Calculations on Cu substituting for Al at the metastable form of the coincidence interface of RuAl(110) with O-terminated α-quartz SiO2(0001) (most stable site, one solute atom per 1.26 nm², matched at 10:6 surface cells, rotated by 0°, SiO2 strained by 1.1% and -1%) with r2SCAN meta-GGA (remark: an idealized interface, with no sites tried inside the SiO2; the partner has distorted; the clean interface may be only metastable; may not be fully relaxed; the host has moments that may be an artifact; the interface was relaxed in a higher electronic state) yield a minimum Cu-O distance from the solute of 2.01 angstrom, a minimum Cu-Al distance from the solute of 2.48 angstrom, a minimum Cu-Ru distance from the solute of 2.50 angstrom, a μ<sub>Hirshfeld</sub>(Cu solute) of 0.00 μ_B and a Voronoi volume of the Cu solute of 16.7 Å3.